Q: What does the study of adsorption in HSE06 (starting from r2SCAN's structures) give for the (111) surface plane of Mo2BeB [Amm2] (remark: on one of two sides that nearly tie)?
A: The E_ads of CO (HSE06) is -1.919 eV.

Task: estimate the the study of adsorption in HSE06 (starting from r2SCAN's structures) result for the (130) surface of SrYCuTe3 [Cmcm] (slab: large).
Answer: E_ads of CO (HSE06) -0.48 eV